First-principles data

potassium beryllium arsenide KBeAs (space group P2₁3)
functional: DFT-HSE06
calculated minimum direct band gap: 2.05 eV

NaBiTe2 (space group R-3m)
functional: HSEsol
net magnetization: 0.0 μ_B/atom

potassium lithium platinum telluride KLiPtTe₂ (space group P2₁/m)
functional: r2SCAN+rVV10
net magnetization: 0.0 μ_B/atom

Y₂CuTe₃Cl (space group P3m1)
functional: DFT-r2SCAN
calculated Eg: 0.6 eV